monoclinic Pr4Sc3Rh5O18 (P21)
functional: HSE06 hybrid DFT
remark: 4f levels left out
theoretical energy gap: 2.54 eV